First-principles data

DFT-r2SCAN predicts that a Zn atom (bonded to 4 O; 3.00 Å from the defect) at an O vacancy holding one H (charge +1; as H on metal; the missing O was bonded to 3 In; nearest metals In at 2.0 Å, In at 2.1 Å, In at 2.3 Å, Zn at 3.1 Å and In at 3.1 Å) in amorphous InGaZnO₄ (a-InGaZnO₄) (remark: not checked against measurements; a learned potential made the glass; without the cell's charged background, about 0.2 eV higher per unit of positive charge; with the core hole its sign may differ) has an initial-state zinc 1s core-electron binding energy minus its mean value in the film without defects of 0.22 eV and a ΔEB(Zn 1s, initial state) with respect to the same site in the defect-free cell of 0.14 eV.